According to DFT (r2SCAN), Au1 Cu8 Mn4 Ni3 in Amm2, #38 has a largest atomic moment of 3.84 μB, a magnetisation of 0.00 T, a size of the spin polarisation at Fermi level of 0.00 % and a lead of parallel spins over the best other order of -47 meV per magnetic atom.